{"compound": "Np2Ni2In", "space_group": "P4/mbm", "system": "(100) surface, 10.5 Å film", "method": "PBEsol", "remark": "not the ground state", "surface energy [J/m2]": 1.61}
{"compound": "Pd6Cu2Ge", "space_group": "P-62m", "method": "r2SCAN", "energy of formation [eV/atom]": -0.21}
{"compound": "Ba2OFAt", "space_group": "#12", "system": "K dopant on a Ba site (5-fold site), 1 in every 12 substituted", "method": "r2SCAN", "net spin moment of the cell [μB]": 1, "largest spin moment on one atom [μB]": 0.492}
{"compound": "Li2CuTaTe4", "space_group": "#111", "method": "r2SCAN", "volume [Å³/atom]": 32.7}
{"compound": "Hf6Zr2N", "space_group": "#225", "method": "r2SCAN", "lattice constant a [Å]": 9.009, "density [g/cm³]": 11.51, "mean distance to the nearest neighbour [Å]": 2.461, "shortest distance between two atoms [Å]": 2.254}
{"compound": "TaNb6C2N5", "space_group": "P-6m2", "method": "HSE06", "elastic constant C33 [GPa]": 860.0, "elastic constant C44 [GPa]": 187.1, "Poisson's ratio (Hill average)": 0.229}
{"compound": "Sc2TiSnN", "space_group": "P4/mmm", "system": "Fe substituting for Sn, 12.5% Fe", "method": "PBEsol+DMFT", "largest lasting moment of a d shell in the paramagnet [μB]": 1.720, "largest instantaneous moment of a d shell [μB]": 2.350}
{"compound": "TaRhCoZn", "space_group": "#119", "system": "neutral Ta vacancy, 32-site supercell", "method": "HISS", "density of states within about 0.4 eV of the Fermi level [states/eV per atom]": 0.365}